DFT results

| Crystal | Symmetry | System | Method | Remark | ¹¹⁵In nuclear quadrupole coupling constant [MHz] | Voronoi atomic spin population ρ [electrons] |
|---|---|---|---|---|---|---|
| InGaZnO4 | P2/m | vacancy–Al defect pair (V_Zn–Al_Zn), Ga and Zn ordered in rows, charge 0, spin 1/2, about C1 symmetry, nucleus: In with 6 O at 2.10 to 2.28 Å, 4.62 Å from the atom with the most spin | PBEsol on HSE06 geometries | this charge is never the stable one | 210 | 0.000 |
| bixbyite In2O3 | Ia-3 | H–F defect pair (H_i–F_i), charge +1, spin 1/2, about C1 symmetry, nucleus: In with 6 O at 2.08 to 2.27 Å, 2.27 Å from the atom with the most spin | DD-PBE0 on HSE06 geometries | the defect's images may have set the spin's place | 246 | -0.009 |